Simulation summary

With ωB97M-V//ωB97X-D3(BJ), we obtain for removal of a neutral NC4H8 fragment from GeCl3(NC4H8)⁺ in vacuum to leave GeCl3⁺ (ligand: pyrrolidino) (remark: not checked against measurements) a reaction energy for dissociation at 0 K of 3.35 eV.
Calculations on gaseous PtH(SiH3)(PF3)3 with ωB97X-D3(BJ) yield an electric dipole moment of 0.55 D.
Calculations on Y-doped polar orthorhombic ZrO2 (Pca2₁) with Y on 6.25% of cation sites and charge-compensating vacancies on 1.56% of O sites (+1% biaxially strained (111) film, disorder represented by a single Zr30Y2O63 SQS, concerted polarization flip along the tetragonal pathway) with HSE06 on r2SCAN+rVV10 geometries (remark: not checked against measurements) yield a polarisation switching barrier of 27.5 meV per formula unit.
Calculations on the reaction CH3N(C)CH2* → CH3N(C)CH* + H* on Ni(111) with rev-vdW-DF2 yield a transition-state C–H bond length for the bond being broken of 1.68 Å, a TS imaginary mode frequency with a frozen slab (absolute value) of 835 cm^-1, a q_Bader(ads) at the TS of -0.57 e and a ΔE_ZPE‡ for the forward reaction of -0.18 eV.